crystal; space group; case; method; remark; result; experiment
ordered NbMoSe2.5S0.5; No. 6; ε_biax = +2.4% in the (001) plane; GFN1-xTB (tight binding); -; "DOS within ~0.2 eV of E_F 0.518 states/eV per atom; elastic strain energy 7.548 meV/atom; direction-averaged in-plane stress σ_ip (positive for tension) 2.366 GPa"; -
indium phosphide; No. 194; -; GGA-PBE; -; "DOS within ~0.2 eV of E_F 0.384 states/eV per atom; average Fermi velocity 6.261 10⁵ m/s; isotropic shear modulus μ (Hill approximation) 24.68 GPa; E_VRH 66.38 GPa; energy relative to wurtzite 300.9 meV/atom"; InP (F-43m): shear modulus = 34 GPa, Young's modulus = 89 GPa
SrPd2AsP; I4mm; -; LAK; -; DOS within ~0.2 eV of E_F 0.374 states/eV per atom; -
CaCu5-type YCo5; -; ε_biax = +1.5% in the (0001) plane; GGA-PBE; -; "DOS within ~0.2 eV of E_F 1.552 states/eV per atom; degree of spin polarisation around E_F -78.14 %; maximum local spin moment 1.546 μB"; unstrained YCo5 (CaCu5 type, P6/mmm): ordered moment = 1.74 μB (for Co, neutron diffraction)
LaYAu2Bi4; No. 99; -2% uniaxial deformation along [100]; GGA-PBEsol; -; "DOS within ~0.2 eV of E_F 0.387 states/eV per atom; elastic strain energy 1.557 meV/atom; uniaxial stress (tension positive) -1.103 GPa"; -
Ti3Co3Ge2Si; No. 189; ε_biax = -1% in the (0001) plane; DFT-LDA; doubtful: the average over energy may be far from the value at the Fermi level itself, and can even change the other way; DOS within ~0.2 eV of E_F 0.840 states/eV per atom; -
NbSiC2; No. 156; ε_biax = +1% in the (0001) plane; WC; -; DOS within ~0.2 eV of E_F 0.348 states/eV per atom; -
Nb5C2N3; No. 166; -; rSCAN; -; DOS within ~0.2 eV of E_F 0.416 states/eV per atom; -
tungsten trisulfide; No. 221; -; vdW-DF-C09; -; "DOS within ~0.2 eV of E_F 0.630 states/eV per atom; average Fermi velocity 5.568 10⁵ m/s"; -
WMoN; No. 160; -; AM05; -; "DOS within ~0.2 eV of E_F 0.539 states/eV per atom; average Fermi velocity 4.105 10⁵ m/s"; -
CoPt2NiAl4; No. 38; ε_biax = +3% in the (001) plane; BLYP; -; DOS within ~0.2 eV of E_F 0.529 states/eV per atom; -
simple cubic bismuth; -; under 2 GPa pressure; GGA-PBE; -; "DOS within ~0.2 eV of E_F 0.555 states/eV per atom; average Fermi velocity 16.91 10⁵ m/s"; -